Computed values

Task: estimate the r2SCAN+U result for FeFrF3 (space group C2/m, monoclinic).
Answer: calculated least direct gap 3.07 eV and calculated band gap with spin-orbit coupling 3.06 eV

Q: What does hybrid DFT (HSE06) give for Y2O3 (space group P21/m)?
A: The calculated least direct gap is 5.22 eV and the calculated band gap with spin-orbit coupling is 5.22 eV.
Experimentally, Y2O3 (Ia-3) has a band gap of 5.6 eV (approximate) and a band gap of 5.7 eV.

Task: estimate the r2SCAN+rVV10 result for SnCuH2F8 (space group P-1, triclinic).
Answer: magnetisation 0.087 T

Q: What does DFT (r2SCAN) give for Sn4RuLi (space group I4/mcm, tetragonal)?
A: The elastic constant (C11) is 163 GPa, the elastic constant (C12) is 33.5 GPa, the elastic constant (C13) is 40.4 GPa, the elastic constant (C33) is 151 GPa, the elastic constant (C44) is 42.3 GPa and the elastic constant (C66) is 66.6 GPa.